Within LDA, Cu<sub>6</sub>TeSe<sub>5</sub> (P3m1) (+2% biaxial strain in the (0001) plane, other dimensions held) (remark: doubtful: the k-mesh, or the interpolation on it, may be too coarse) is found to have a D(E) averaged from about 0.4 eV below to about 0.4 eV above E<sub>F</sub> of 0.378 states/eV per atom. Within MACE-MPA-0 (machine-learned potential), Mg<sub>3</sub>PdCu<sub>8</sub> (P-4m2) is found to have a min. optical phonon freq. at Γ (imag. as negative) of 63.01 cm⁻¹.